crystal & symmetry & theory & Fermi-level density of states g(EF) in the presence of SOC [per eV per atom] \\
\hline
ordered Hf0.5Zr0.5AsS & Imm2 & DFT-r2SCAN & 0.17 \\
CaPtBi & P6_3mc & DFT-r2SCAN & 0.71 \\